Simulation summary

| compound | case | theory | remark | result |
|---|---|---|---|---|
| gaseous Zr(SMe)4 | name: tetrakis(methanethiolato)zirconium | ωB97M-V//ωB97X-D3(BJ) | - | S 3p weight in the hole orbital created by vertical ionization 90 %; H 1s weight in the hole orbital created by vertical ionization 5 %; root-mean-square (RMS) radius of the orbital from which the electron is removed in vertical ionization 2.4 Å |
| gaseous AlH2(SMe) | name: dihydrido(methanethiolato)aluminium | ωB97M-V//ωB97X-D3(BJ) | - | S 3p weight in the hole orbital created by vertical ionization 84 %; Al 3p weight in the hole orbital created by vertical ionization 8 %; H 1s weight in the hole orbital created by vertical ionization 5 %; root-mean-square (RMS) radius of the orbital from which the electron is removed in vertical ionization 1.5 Å |
| gaseous SO | name: sulfur monoxide | ωB97M-V//ωB97X-D3(BJ) | - | S 3p weight in the hole orbital created by vertical ionization 65 %; O 2p weight in the hole orbital created by vertical ionization 34 %; root-mean-square (RMS) radius of the orbital from which the electron is removed in vertical ionization 1.3 Å |
| gaseous GaMe2(SMe) | name: (methanethiolato)dimethylgallium | ωB97M-V//ωB97X-D3(BJ) | - | S 3p weight in the hole orbital created by vertical ionization 85 %; Ga 4p weight in the hole orbital created by vertical ionization 6 %; H 1s weight in the hole orbital created by vertical ionization 6 %; root-mean-square (RMS) radius of the orbital from which the electron is removed in vertical ionization 1.5 Å |
| gaseous SiMe3(StBu) | name: (tert-butanethiolato)trimethylsilane | ωB97M-V//ωB97X-D3(BJ) | - | S 3p weight in the hole orbital created by vertical ionization 85 %; C 2p weight in the hole orbital created by vertical ionization 9 %; root-mean-square (RMS) radius of the orbital from which the electron is removed in vertical ionization 1.7 Å |
| gaseous AlCl2(SH) | name: dichloro(sulfanyl)aluminium | ωB97M-V//ωB97X-D3(BJ) | - | S 3p weight in the hole orbital created by vertical ionization 90 %; Cl 3p weight in the hole orbital created by vertical ionization 5 %; root-mean-square (RMS) radius of the orbital from which the electron is removed in vertical ionization 1.5 Å |
| gaseous Ga(SH) | name: (sulfanyl)gallium | ωB97M-V//ωB97X-D3(BJ) | - | S 3p weight in the hole orbital created by vertical ionization 50 %; Ga 4s weight in the hole orbital created by vertical ionization 30 %; Ga 4p weight in the hole orbital created by vertical ionization 15 %; ionized-orbital character not attributable to occupied free-atom shells (vertical ionization) 4 %; root-mean-square (RMS) radius of the orbital from which the electron is removed in vertical ionization 2.0 Å |
| gaseous COS | name: carbonyl sulfide | ωB97M-V//ωB97X-D3(BJ) | - | S 3p weight in the hole orbital created by vertical ionization 73 %; O 2p weight in the hole orbital created by vertical ionization 20 %; C 2p weight in the hole orbital created by vertical ionization 5 %; root-mean-square (RMS) radius of the orbital from which the electron is removed in vertical ionization 1.5 Å |
| gaseous ScCl2(SH) | name: dichloro(sulfanyl)scandium | ωB97M-V//ωB97X-D3(BJ) | - | S 3p weight in the hole orbital created by vertical ionization 87 %; Sc 3d weight in the hole orbital created by vertical ionization 10 %; root-mean-square (RMS) radius of the orbital from which the electron is removed in vertical ionization 1.4 Å |
| gaseous AlMe2(SH) | name: dimethyl(sulfanyl)aluminium | ωB97M-V//ωB97X-D3(BJ) | - | S 3p weight in the hole orbital created by vertical ionization 92 %; Al 3p weight in the hole orbital created by vertical ionization 6 %; root-mean-square (RMS) radius of the orbital from which the electron is removed in vertical ionization 1.4 Å |
| gaseous In(SH) | name: (sulfanyl)indium | ωB97M-V//ωB97X-D3(BJ) | - | S 3p weight in the hole orbital created by vertical ionization 51 %; In 5s weight in the hole orbital created by vertical ionization 30 %; In 5p weight in the hole orbital created by vertical ionization 14 %; ionized-orbital character not attributable to occupied free-atom shells (vertical ionization) 4 %; root-mean-square (RMS) radius of the orbital from which the electron is removed in vertical ionization 2.1 Å |
| gaseous SbMe2(SMe) | name: (methanethiolato)dimethylantimony | ωB97M-V//ωB97X-D3(BJ) | - | S 3p weight in the hole orbital created by vertical ionization 66 %; Sb 5p weight in the hole orbital created by vertical ionization 14 %; C 2p weight in the hole orbital created by vertical ionization 8 %; H 1s weight in the hole orbital created by vertical ionization 5 %; Sb 5s weight in the hole orbital created by vertical ionization 4 %; root-mean-square (RMS) radius of the orbital from which the electron is removed in vertical ionization 2.0 Å |
| gaseous InMe2(SMe) | name: (methanethiolato)dimethylindium | ωB97M-V//ωB97X-D3(BJ) | - | S 3p weight in the hole orbital created by vertical ionization 87 %; H 1s weight in the hole orbital created by vertical ionization 5 %; In 5p weight in the hole orbital created by vertical ionization 5 %; root-mean-square (RMS) radius of the orbital from which the electron is removed in vertical ionization 1.5 Å |
| gaseous S(O)H | name: hydridooxosulfur | ωB97M-V//ωB97X-D3(BJ) | - | S 3p weight in the hole orbital created by vertical ionization 57 %; O 2p weight in the hole orbital created by vertical ionization 41 %; root-mean-square (RMS) radius of the orbital from which the electron is removed in vertical ionization 1.4 Å |
| gaseous ReS3 | name: rhenium trisulfide | ωB97M-V//ωB97X-D3(BJ) | spin-contaminated | S 3p weight in the hole orbital created by vertical ionization 99 %; root-mean-square (RMS) radius of the orbital from which the electron is removed in vertical ionization 2.4 Å |
| gaseous Me2S | name: dimethyl sulfide | ωB97M-V//ωB97X-D3(BJ) | - | S 3p weight in the hole orbital created by vertical ionization 88 %; H 1s weight in the hole orbital created by vertical ionization 10 %; root-mean-square (RMS) radius of the orbital from which the electron is removed in vertical ionization 1.5 Å |
| gaseous Hf(SH)4 | name: tetrakis(sulfanyl)hafnium | ωB97M-V//ωB97X-D3(BJ) | - | S 3p weight in the hole orbital created by vertical ionization 94 %; root-mean-square (RMS) radius of the orbital from which the electron is removed in vertical ionization 2.3 Å |
| gaseous InH2(SMe) | name: dihydrido(methanethiolato)indium | ωB97M-V//ωB97X-D3(BJ) | - | S 3p weight in the hole orbital created by vertical ionization 85 %; In 5p weight in the hole orbital created by vertical ionization 7 %; H 1s weight in the hole orbital created by vertical ionization 5 %; root-mean-square (RMS) radius of the orbital from which the electron is removed in vertical ionization 1.5 Å |
| gaseous SH | name: sulfanyl radical | ωB97M-V//ωB97X-D3(BJ) | - | S 3p weight in the hole orbital created by vertical ionization 100 %; root-mean-square (RMS) radius of the orbital from which the electron is removed in vertical ionization 1.2 Å |
| gaseous BH3(SMe2) | name: (dimethyl sulfide)trihydridoboron | ωB97M-V//ωB97X-D3(BJ) | - | S 3p weight in the hole orbital created by vertical ionization 53 %; H 1s weight in the hole orbital created by vertical ionization 27 %; B 2p weight in the hole orbital created by vertical ionization 13 %; root-mean-square (RMS) radius of the orbital from which the electron is removed in vertical ionization 1.8 Å |
| gaseous GeCl3(SMe) | name: trichloro(methanethiolato)germane | ωB97M-V//ωB97X-D3(BJ) | - | S 3p weight in the hole orbital created by vertical ionization 86 %; Cl 3p weight in the hole orbital created by vertical ionization 5 %; H 1s weight in the hole orbital created by vertical ionization 5 %; root-mean-square (RMS) radius of the orbital from which the electron is removed in vertical ionization 1.6 Å |
| gaseous AsH2(SH) | name: (sulfanyl)arsine | ωB97M-V//ωB97X-D3(BJ) | - | S 3p weight in the hole orbital created by vertical ionization 91 %; H 1s weight in the hole orbital created by vertical ionization 7 %; root-mean-square (RMS) radius of the orbital from which the electron is removed in vertical ionization 1.5 Å |